Computed values

compound; space group; method; remark; formation energy referenced to the Ccce phases of PtGa4 and AgGa4 [meV/atom]
orthorhombic Ag-Pt-Ga compound AgPtGa8; C222, no. 21; r2SCAN; doubtful: the cell and its end members may not have kept one structure; 9.868